Calculated properties

K2Se3 [No. 41] by DD-r2SCANH with spin-orbit coupling => calculated E_gap 2.0 eV
GeSiB6 [No. 74] by HSE => calculated E_gap 2.3 eV
LiScS2 [No. 156] by GW (G0W0@r2SCAN) => calculated E_gap 3.6 eV
Nb2S3I4 [No. 5] by r2SCAN+D4 => calculated E_gap 1.0 eV